Simulation summary

platinum digermanide in Pnnm, wavelength: 633, thickness: 10 by r2SCAN, from the optical spectrum → free-carrier plasma frequency ωp 4.27 eV
Sc₃AlSi₂ in Cmcm by r2SCAN, from the optical spectrum → free-carrier plasma frequency ωp 3.15 eV
CuNb₂Te₄ in Pm by r2SCAN+rVV10, from the optical spectrum → free-carrier plasma frequency ωp 2.19 eV
Pd₅InAl₂ in I4/mmm by r2SCAN, from the optical spectrum → free-carrier plasma frequency ωp 6.12 eV
iron distannide in P6₂22, wavelength: 555, thickness: 200 by r2SCAN, from the optical spectrum → free-carrier plasma frequency ωp 4.04 eV
ScRh₆P₄ in P6̄ by r2SCAN+rVV10, from the optical spectrum → free-carrier plasma frequency ωp 2.08 eV
Pt₅B₂ in C2/m by r2SCAN, from the optical spectrum → free-carrier plasma frequency ωp 6.35 eV
CrTi₃Te₆ in C2/m, wavelength: 633, thickness: 10 by r2SCAN, from the optical spectrum → free-carrier plasma frequency ωp 1.13 eV